Calculated properties

Formula & Space group & Theory & net magnetization [μB/atom] \\
\hline
Y$_{2}$SnSe$_{4}$ & Cmc2$_{1}$, orthorhombic & r2SCAN+rVV10 & 0.00 \\